{"compound": "TaN", "space_group": "P-62m", "system": "cleavage on the (10-11) plane, ε-phase structure, cut between atomic planes 0.53 Å apart, with N outermost on both sides", "method": "r2SCAN", "number of broken bonds per unit area [per nm²]": 21.5, "longitudinal elastic constant normal to the plane [GPa]": 636}
{"compound": "Sc", "space_group": "P63/mmc", "system": "cleavage on the (01-12) plane, cut between atomic planes 1.29 Å apart", "method": "r2SCAN", "remark": "a lower, probably false magnetic state was set aside", "number of broken bonds per unit area [per nm²]": 38.7, "longitudinal elastic constant normal to the plane [GPa]": 87}